Calculated properties

According to DD-r2SCAN, B on the C site paired with O on the C site (BC–OC) in 4H-SiC (minimum-energy configuration at every charge state) (remark: not checked against measurements) has a relaxation volume for q = -1, E_F at the VBM of 7.8 Å³, a V_rel (q = -1, E_F = CBM) of 7.4 Å³, a biaxial strain coefficient of the formation energy ((001) plane, tensile strain positive) in charge state -1, Fermi energy at the valence-band maximum of -129 meV/%, a strain sensitivity of the defect formation energy under [100] uniaxial tensile stress, signed minimum over orientations (q = -1, Fermi level at VBM) of -135 meV/% and a formation energy change per unit tensile strain under [100] uniaxial stress, highest value over orientations, q = -1, E_F at the valence band maximum of 108 meV/%.
At the DFT-HSE06 level, Sn on the Hf site (SnHf) in monoclinic HfO₂ (minimum-energy configuration at every charge state) (remark: not checked against measurements) shows an Ω_rel at q = 0 of 0.1 Å³, a biaxial strain coefficient of the formation energy, (001) plane, tensile strain positive, charge state q = 0 of 32 meV/% and a strain derivative of the defect formation energy under uniaxial tension along [100], charge state 0 of 2 meV/%.